{"compound": "ordered AlP0.5Sb0.5", "space_group": "Ama2", "method": "hybrid DFT (HSE06)", "enthalpy of formation [eV/atom]": -0.44}
{"compound": "ordered Hg0.25Zn0.75S", "space_group": "P3m1", "system": "-1% biaxial strain in the (0001) plane", "method": "Stillinger-Weber (force field)", "V/N [Å³/atom]": 20.9}
{"compound": "NaInS2", "space_group": "I-42d", "method": "PET-OMat-S (machine-learned potential)", "bulk modulus [GPa]": 31}
{"compound": "alpha-B2O3", "space_group": "P3121", "method": "HSE06@PBE", "theoretical E_g [eV]": 8.53, "measured": "band gap 9.0 eV (α, hexagonal)"}